| Crystal | System | Method | Remark | Result |
|---|---|---|---|---|
| one Cu atom adsorbed on 2% biaxially tensile-strained free-standing monolayer h-BN with a single B vacancy | - | RPBE on r2SCAN+rVV10 geometries | the same calculation in r2SCAN+rVV10 missed its lab check | E_sheet + E_free atom − E_sheet+atom at the most stable site 5.46 eV; energy at the top of the pass-through barrier, relative to the atom far from the sheet -4.70 eV; ΔE_min (ref. adatom on pristine sheet) -5.55 eV; E_TS for penetration vs. adatom on the pristine sheet -4.79 eV |
| clean amorphous InGaZnO4 surface | C atom (bonded to 3 H and N; one of 2 alike) of intact adsorbed HNMe2, adsorbate coverage of 0.86 per nm² | HSE06 ΔSCF on r2SCAN+rVV10 geometries | not checked against measurements; one small patch, and a learned potential made the glass | core-level C 1s binding-energy shift (relative to C bonded to 3 H and N in gaseous HNMe2) 0.68 eV |
| NO3⁻(aq) | singlet; ligand, in any protonation state: nitrate | B3LYP-D4/C-PCM with 12 explicit outer waters | - | mean number of solute–H···OH₂ hydrogen bonds to the outer waters 0.0; mean number of HOH···solute hydrogen bonds from the outer waters 5.3 |
| gaseous InH2(OMe2) | name: (dimethyl ether)dihydridoindium | ωB97M-V//ωB97X-D3(BJ) | not checked against measurements | ionization energy (adiabatic) 5.53 eV |
| gas-phase dissociation WCp2H2 → WCp2H + H | - | r2SCAN-D4//ωB97X-D3(BJ) | not checked against measurements | BDE at 0 K 3.06 eV |
| adsorbate-free monoclinic HfO2(-111) | reaction MoO2Cl2 → MoO2Cl* + Cl* (dissociative adsorption), 1.31 nm² simulation cell | r2SCAN+rVV10 | not checked against measurements | adsorption energy before reaction (negative if bound) -3.06 eV; reaction energy relative to the separated reactants -3.10 eV; reaction energy ΔE, separated reactants → product, at the most favorable site found -3.22 eV |
| rock-salt polymorph of MgO | (001) film clamped to the lattice of NbN, space group I4/mmm, pseudocubic axes a ≤ b, single domain at 0 K and fixed strain | PBEsol | not checked against measurements; r2SCAN+rVV10 misses the rise in permittivity seen in real (Be,Mg)O films | out-of-plane dielectric constant between fields of ±1 MV/cm 7.50; through-thickness polarization induced by a 1 MV/cm field 0.58 μC cm⁻²; dielectric energy storage density under a field of 1 MV/cm perpendicular to the film 0.29 J/cm³ |
| zinc-blende SiGe | interstitial Sb atom, atomically ordered alloy, minimum-energy site along the migration pathway | HSE06 | a rival form or path lies close; not checked against measurements | minimum principal component of the elastic dipole tensor, charge state -1, Fermi level at the valence band maximum (positive for expansion) 5.0 eV; middle of the three eigenvalues of the elastic dipole P, charge state q = -1, Fermi level pinned at the VBM, P > 0 for expansion 6.1 eV; P_1 in the -1 charge state for E_F = E_v (elastic dipole principal values ordered P_1 ≥ P_2 ≥ P_3, positive for dilatation of the crystal) 29.8 eV |
| reaction Mo((CH3)3CNH)(NH3)* → Mo((CH3)3CNH2)(NH2)* on Mo/N-terminated β-Mo2N(001) | - | harmonic transition-state theory on optB88-vdW//rev-vdW-DF2 | the same calculation in rev-vdW-DF2 missed its lab check on barriers; the program warned about an electronic state; further bonds break past the saddle | log10 of the forward rate constant in s⁻¹ at 200 °C 1.4; log10 of the forward rate constant in s⁻¹ at 300 °C 3.4; log10 of the forward rate constant in s⁻¹ at 400 °C 4.7; decadic logarithm of the backward rate coefficient in s⁻¹ at 300 °C 2.9 |
| a-SiO2 slab with 4.1 surface OH per nm² | reaction Ru(tmm)(CO)3 → Ru(tmm)(CO)2* + CO (Ru(tmm)(CO)3 = tricarbonyl(trimethylenemethane)ruthenium) at a full inhibitor layer of pivalic acid (bound by tBuCOOH + OH* → C5H9O2* + H2O; 2.8 per nm²), less one molecule per cell,, 10 Pa gas pressure, 1.45 nm² cell | transition-state theory on rev-vdW-DF2//r2SCAN+rVV10 | not checked against measurements; one patch of a glass that a learned potential made; the slab has a lower form; with estimated vibrations | log10 of the site-normalised net rate (s⁻¹) at 150 °C, parallel reactions not considered -17.6; log10 of the site-normalised net rate (s⁻¹) at 250 °C, parallel reactions not considered -14.6; log10 of the site-normalised net rate (s⁻¹) at 350 °C, parallel reactions not considered -12.5 |
| Si(100)-p(2×2) (clean, buckled dimers) | C atom (bonded to H and 2 C, and to Si of the surface) of intact adsorbed RuCp2, adsorbate coverage of 0.85 per nm² | PBEsol ΔSCF on r2SCAN+rVV10 geometries | not checked against measurements; partly dissociated, with a bond stretched by over 18% | core-level C 1s binding-energy shift (relative to C bonded to H, 2 C and Ru in gaseous RuCp2) -0.94 eV |
| gas-phase dissociative ionization e⁻ + Al(vinyl)2 → Al(vinyl) + C2H3⁺ + 2 e⁻ | - | r2SCAN-D4//ωB97X-D3(BJ) | not checked against measurements | E_th (thermochemical, 0 K) 11.09 eV |